initially bare Al(110), then modified (added Cl: 8.9 per nm²), recoil ejection of AlCl2 from the surface, kick along the outward normal to the group AlCl2 as a whole, which has 2 Al-Cl bonds to the surface and whose Al lies 1.66 Å below the highest atom, 0.90 nm² cell at 0 K / r2SCAN molecular dynamics (remark: this method missed its lab check on differences between elements' cohesive energies; may be off, as the trajectory didn't conserve energy well; it passes close to another atom; the threshold for a recoil of one of its atoms alone could be quite different) / threshold recoil energy (at which the Al leaves as AlCl3): 3.06 eV